Simulation summary

According to r2SCAN, Nb dopant on the Si lattice site at the Shockley partial with 90° between its line and Burgers vector in Si [Fd-3m, No. 227] (Burgers vector 1/6⟨112⟩, line along ⟨110⟩, glide plane (111), core structure: glide set, with the double-period reconstruction, one defect per 15.4 Å of line) has a shortest interatomic distance to Nb at the core in charge state 0 of 2.41 Å, a Löwdin Q(Nb), core site, charge state 0 of 0.48 e, a Hirshfeld magnetic moment of Nb at the dislocation core in charge state 0 of 0.67 μB, a distance from the dislocation core center to the most stable site, q = 0 of 0.4 Å and an excess Voronoi volume, in the undecorated dislocation core, of the lowest-energy site for defect charge 0 of 2.3 %.